DFT results

When TaLi2SbO6 (R3, No. 146) is calculated with DFT (PBE), the cell volume per atom is 11.7 Å^3/atom. We ran r2SCAN meta-GGA on Hg6S5Se (P3m1) and found that its mass per unit volume is 7.497 g cm⁻³, its avg. NN distance rNN is 2.576 angstrom, its lattice parameter a is 4.222 angstrom, its unit cell dimension c is 20.70 angstrom and its average nearest-neighbor distance at the 4-coordinate Hg site is 2.587 angstrom. When ReSSe (R3m, No. 160) is calculated with PBE+D3(BJ), the cell volume per atom is 17.9 Å^3/atom. We ran DFT (PBEsol) on barium titanium lead oxide (Ba2TiPbO6) (Amm2, No. 38) ((100)-plane biaxial strain: +2.4%) (remark: doubtful) and found that its effective mass of electrons is 0.88 mₑ.